Computed values

B3LYP-D4/C-PCM with 12 explicit outer waters run on [MoOF₅(OH)]²⁻ dissolved in water, pentagonal bipyramid, spin multiplicity 1 finished: mean length of the Mo–F bonds = 1.986 Å, average Mo–O(oxo) bond length = 1.703 Å, average Mo–OH bond length = 1.977 Å, number of H-bonds donated to outer-shell waters = 1, number of hydrogen bonds accepted from outer-sphere water molecules = 7
B3LYP-D4/C-PCM with 12 explicit outer waters run on aqueous [MoF(OH)3(H2O)2]⁻, octahedral, quartet finished: mean length of the Mo–F bonds = 2.085 Å, average Mo–OH bond length = 2.107 Å, mean Mo–O(aqua) distance = 2.200 Å, number of H-bonds donated to outer-shell waters = 7, number of hydrogen bonds accepted from outer-sphere water molecules = 8